{"compound": "silver magnesium indium telluride (AgMg2InTe4)", "space_group": "I-42m", "method": "AMSET without the carriers' screening of phonons (r2SCAN's bands fitted to HSE06's, with spin-orbit coupling)", "mobility of electrons at 600 K by AMSET [cm²/(V s)]": 127, "peak power factor with electrons at 600 K by AMSET [μW/(cm K²)]": 4.9, "Seebeck coefficient with 10¹⁹ electrons per cm³ at 600 K by AMSET [μV/K]": -182, "peak figure of merit with electrons at 600 K for an assumed lattice": 0.23, "mobility of electrons at 600 K by AMSET along the second-best axis [cm²/(V s)]": 132, "rate at which polar phonons scatter electrons in the pure crystal at 600 K [per ps]": 67.7}
{"compound": "cadmium beryllium selenide (CdBeSe2)", "space_group": "I-42d", "system": "temperature: 600, bands: hse06, carriers: electrons, doping: 19", "method": "AMSET without the carriers' screening of phonons (r2SCAN's bands fitted to HSE06's, with spin-orbit coupling)", "mobility of electrons at 600 K by AMSET [cm²/(V s)]": 82, "mobility of electrons at 600 K by AMSET along the second-best axis [cm²/(V s)]": 84, "share of polar phonons in the pure crystal's scattering of electrons at 600 K [%]": 97, "rate at which polar phonons scatter electrons in the pure crystal at 600 K [per ps]": 99.0, "mobility with 10¹⁹ electrons per cm³ at 600 K by AMSET [cm²/(V s)]": 63, "conductivity with 10¹⁹ electrons per cm³ at 600 K by AMSET [S/cm]": 102}